DFT results

r2SCAN gives Ta2Co3Ru (P63/mmc) a volume per atom of 13 A^3/atom.
r2SCAN predicts that Al4Ag4Sr (I4/m) has a volume per atom of 21 A^3/atom.